Q: What does r²SCAN give for a Ti-on-Bi substitution in mullite-type Al₄Bi₂O₉ (1 out of 4) (remark: doubtful)?
A: The calculated max. energy gap near E_F is 2.412 eV.

Task: estimate the HSEsol result for the (010) surface of BaMo2F8 (space group Immm) (4.2 Å film) (remark: not the ground state).
Answer: calculated energy band gap 3.37 eV

Q: What does HSE give for ordered KCaAs₀.₇₅P₀.₂₅ (space group I4mm)?
A: The volume per atom is 33.1 Å^3/atom.

Q: What does MS-PBEl give for a Co-on-Fe substitution in FeNb₂ (space group I4/mcm) (1 out of 8)?
A: The D(E) averaged from about 0.4 eV below to about 0.4 eV above E_F is 1.065 states/eV per atom.

Task: estimate the r2SCAN+D3(BJ) result for H₃I₆ScY₂ (space group Cm).
Answer: density ρ 5.322 g/cc, average nearest-neighbor distance ⟨d_NN⟩ 2.620 Å, a-axis length 6.795 Å, b-axis lattice constant 11.77 Å, c lattice constant 8.028 Å and β (conventional cell) 106.4 °

Task: estimate the PET-MAD-S 1.6 (machine-learned potential) result for Ca₄InZn₃ (space group Fmmm) (remark: doubtful).
Answer: volume per atom 25.5 Å^3/atom

Q: What does r2SCAN+rVV10 give for a Pd-on-Cu substitution (next to 1 Al and 7 Zn) in AlCu₆Zn₅ (space group C2/m) (1 out of 18)?
A: The D(E) averaged from about 0.4 eV below to about 0.4 eV above E_F is 0.226 states/eV per atom.

Task: estimate the mBEEF result for the (101) surface of CCaFe (space group P4/nmm) (12.6 Å thick film).
Answer: work function 3.83 eV

Task: estimate the r2SCAN+D3(BJ) result for a neutral Cu vacancy in CuK₂P (space group Cmcm) (supercell size: 32 atoms).
Answer: net spin magnetic moment per cell 1 μB and largest atomic spin magnetic moment 0.170 μB

Task: estimate the HISS result for the (11-20) surface of Pt2AuCu (space group R-3m) (12.4 Å film).
Answer: calculated energy band gap 0.00 eV

Q: What does optB88-vdW give for a Ba-on-Ta substitution in tantalum diboride (space group P3̄m1) (1 out of 18) (remark: doubtful: it includes the strain energy of another functional's geometry)?
A: The substitution energy is 6.60 eV.

Task: estimate the GGA-PBEsol result for a neutral Pd-on-Ag antisite in PdAg3 (space group P63/mmc) (24-atom cell, Pd-rich).
Answer: energy of formation 0.00 eV

Q: What does PET-OMat-S (machine-learned potential) give for ordered Al₃Te₂.₅Se₁.₅ (space group Pm) (remark: doubtful: it includes the strain energy of another functional's geometry)?
A: The enthalpy of formation is -0.45 eV atom⁻¹.

Q: What does r²SCAN give for a neutral O vacancy (site 1 of 4) in AlLaO₆Ti₂ (space group Pmc2₁) (supercell size: 40 atoms, reference: pure elements)?
A: The energy of formation is 5.69 eV.

Q: What does GGA-PBEsol give for the (010) surface of Bi₂Cs₂Pd (space group Cmcm) (7.6 Å thick film)?
A: The surface energy per unit area is 0.14 J/m^2.

Q: What does MACE-MPA-0 (machine-learned potential) give for neutral antisite Pt on the Y sublattice in Mg₃Pd₂PtY₃ (space group P31m) (supercell size: 54 atoms, reference: pure elements)?
A: The energy of formation is 0.86 eV.

Task: estimate the rMS-RPBEl result for a Si-on-Pd substitution in delta-Al₃Pd₂ (1 out of 18).
Answer: D(E) averaged from about 0.4 eV below to about 0.4 eV above E_F 0.219 states/eV per atom

Q: What does r²SCAN give for the (100) surface of CdZnO2 (space group Pna21) (5.9 Å film)?
A: The surface energy per unit area is 0.90 J/m^2.

Task: estimate the r²SCAN result for the (100) surface of ordered HgSe₀.₂Te₀.₈ (space group I4̄) (15.3 Å thick film).
Answer: calculated smallest direct gap 0.941 eV

Q: What does GGA-PBEsol give for the (010) surface of cotunnite hafnium oxide (space group Pnma) (6.6 Å thick film)?
A: The EA is 3.14 eV.
As measured, HfO2 (phase not stated) has an electron affinity of 2.5 eV.

Q: What does HISS give for the (110) surface of chalcopyrite BCuSe₂ (5.6 Å thick film)?
A: The VBM depth below vacuum is 6.38 eV.

Q: What does HLE17 give for Ag₄BiSn (space group F4̄3m)?
A: The D(E) averaged from about 0.4 eV below to about 0.4 eV above E_F is 0.348 states/eV per atom.

Task: estimate the HSE result for Ca₂SrTe₃ (space group P3̄m1).
Answer: calculated smallest direct gap 3.366 eV

Task: estimate the HSEsol result for Na2CdSiSe3S (space group Cm).
Answer: calculated energy band gap 2.87 eV